Calculations on 1T-TiSSe with rev-vdW-DF2 yield a lattice constant a of 3.449 Å, a lattice parameter c of 5.874 Å, a ρ of 4.360 g cm⁻³, an average nearest-neighbour interatomic distance of 2.461 Å and a mean interlayer distance of 5.874 Å.
With DFT (PBE), we obtain for the (100) surface of Ta3B2 (P4/mbm) (12.4 Å film) a surface energy per unit area of 3.34 J/m^2.
Calculations on the (100) surface of Rb2S3 (Cmc21) (14.7 Å film) with DFT (PBE) yield an E_vac − E_CBM of 3.06 eV.
Calculations on MgCdInGa3O8 (R3m) with DFT (PBEsol) yield an enthalpy of formation of -1.91 eV atom⁻¹.
Calculations on the neutral point defect Va_S (site 4 of 4) in InKP2S7 (C2, monoclinic) (vs. pure elements, 33 atoms/cell) with DFT-LDA (remark: doubtful: it includes the strain energy of another functional's geometry) yield a ΔE_f of 0.89 eV.
Calculations on the point defect Al_Si in NiSi (Pmmn, orthorhombic) (1/16 substitution) with DFT (r2SCAN) yield a substitution energy of -0.43 eV.
Calculations on zinc-blende SiGe(110) surface (3.9 Å thick hydrogen-passivated film) with PBE0@PBE yield a calculated direct band gap of 3.537 eV.
With PBE+D3(BJ), we obtain for SnNbS4 (P2/m, monoclinic) an average DOS within approximately ±0.2 eV of the Fermi level of 0.446 states/eV per atom.